Calculated properties

Compound & Space group & Functional & Average DOS within approximately ±0.2 eV of the Fermi level [states/eV per atom] \\
\hline
La4Y4Sc & I4/mmm, No. 139 & vdW-DF & 1.813 \\